Computed values

## Ba3FeUS6 (R-3c), for T = 300 K
r2SCAN+rVV10 results
50% quantile of the κL-weighted phonon frequency distribution: 34 cm^-1
90% quantile of the κL-weighted phonon frequency distribution: 105 cm^-1